Computed values

At the RPBE ΔSCF on r2SCAN+rVV10 geometries level, a surface Ti atom (bonded to 5 N, and to Cl of the adsorbate; level with the adsorbate-free surface's top heavy atom; one of 3 alike) beside intact adsorbed InCl3 on bare, unpassivated (100) TiN (surface concentration Γ = 0.86 nm⁻²) (remark: its lab check passed, but had no case like this; partly dissociated, with a bond stretched by over 18%; its calibration, in a metal, may not carry over) shows a core-level Ti 2p3/2 binding energy (from the Fermi level, calibrated to one measured line) of 455.09 eV.